Simulation summary

- CoZr<sub>2</sub>Hf (Cmc2<sub>1</sub>, No. 36): DFT-LDA average DOS within approximately ±0.4 eV of the Fermi level 1.215 states/eV per atom
- Cs2CaI4 (I4/mmm), (100) surface, 12.1 Å film: HSE06 hybrid DFT electron affinity 1.55 eV
- Sn<sub>3</sub>O<sub>4</sub> (tritin tetraoxide) (P2<sub>1</sub>/c, No. 14): r2SCAN+rVV10 a-axis length 8.142 Å, b lattice parameter 4.843 Å, lattice parameter c 5.751 Å
- BaPt2Al2 (P4/nmm), (100) surface, 8.9 Å film: rev-vdW-DF2 (remark: doubtful) average DOS within approximately ±0.2 eV of the Fermi level 0.453 states/eV per atom
- (010)-oriented orthorhombic beryllium silicon nitride surface, 14.4 Å thick layer: HSE06 hybrid DFT IP 7.20 eV
- PtRuP, (110)-oriented film, thickness ~8 Å, Au replacing the outermost Pt atoms: HISS+SOC average DOS within approximately ±0.2 eV of the Fermi level 0.346 states/eV per atom
- In<sub>7</sub>Te<sub>10</sub> (R32, No. 155), germanium atom occupying an indium lattice site (site 3 of 3), on 1 of 14 sublattice sites: DFT-LDA (remark: doubtful) total spin moment per cell 0.403 μ_B, largest atomic spin magnetic moment 0.083 μ_B
- ZnYPS, arsenic atom occupying a sulfur lattice site in a sheet, on 1 of 8 sublattice sites: r2SCAN meta-GGA a-axis length 4.040 Å, thickness d from the bottommost to the topmost atom 9.586 Å, average distance from the dopant site to its 3 nearest neighbors 2.752 Å, change in the in-plane area per atom 0.822 %
- SnAl<sub>4</sub>Au<sub>3</sub>Y<sub>2</sub> (C222, No. 21), mercury atom occupying an aluminum lattice site (site 1 of 3), on 1 of 12 sublattice sites: r2SCAN meta-GGA average DOS within approximately ±0.4 eV of the Fermi level 0.329 states/eV per atom
- Ca2MgSe3 (Immm): PET-OMat-S+D3(BJ) (machine-learned potential) B<sub>0</sub> 56 GPa
- (100)-oriented Pt<sub>2</sub>CoW surface (I4/mmm, No. 139), 3.8 Å thick layer: DFT (PBEsol) surface energy per unit area 2.70 J/m^2
- (101)-oriented SnInCu surface (P4<sub>2</sub>/mmc, No. 131), 3.6 Å thick layer: r2SCAN+SOC average DOS within approximately ±0.2 eV of the Fermi level 0.464 states/eV per atom
- Hg<sub>3</sub>Cd<sub>4</sub>Te<sub>7</sub> (C2, No. 5), zinc atom occupying a cadmium lattice site (site 3 of 4), on 1 of 8 sublattice sites: r2SCAN meta-GGA a-axis length 6.533 Å, b lattice parameter 45.68 Å, lattice parameter c 4.620 Å, average distance from the dopant site to its 4 nearest neighbors 2.673 Å, relative change in volume per atom -1.482 %
- PtPd<sub>7</sub>Zr<sub>4</sub>Mg<sub>4</sub> (Cm, No. 8): r2SCAN meta-GGA mean separation ⟨d⟩ between palladium and its 11 closest neighbors 2.831 Å, mean separation ⟨d⟩ between platinum and its 11 closest neighbors 2.827 Å
- NbVRu2 (P4/mmm), (110) surface, 4.1 Å film: MS-B86bl (remark: doubtful: it includes the strain energy of another functional's geometry) surface energy per unit area 2.76 J/m^2
- Cu2SbTe3 (Cc), (010) surface, 14.7 Å film: HSE06 hybrid DFT vacuum work function 5.27 eV